First-principles data

formula; symmetry; method; result
monoclinic Dy₂MoO₅; C2/m, monoclinic; r²SCAN; cell volume per atom 13 Å³ per atom
orthorhombic Fe₂Be; Cmcm, orthorhombic; PBEsol; "shear modulus 87 GPa; Young modulus 226 GPa"
orthorhombic Hf₃MoN₆; Pnma, orthorhombic; r²SCAN; magnetic moment per atom 0.0 μB/atom
cubic MnBe₃; Pm3̄m, cubic; r²SCAN; cell volume per atom 9 Å³ per atom